First-principles data

formula	symmetry	case	theory	remark	result
Al2Sc	Fd-3m	Al vacancy	RPBE	the same calculation in r2SCAN missed its lab check on diffusion in compounds	effective defect formation energy in the stoichiometric compound at 300 °C 1.39 eV
Si vacancy in the terminating Si layer of C49 TiSi2(010)	-	unreconstructed, termination with the lowest surface energy	r²SCAN	not checked against measurements; this ideal face wouldn't be stable in equilibrium	effective formation energy at 300 °C relative to the stoichiometric bulk crystal 0.27 eV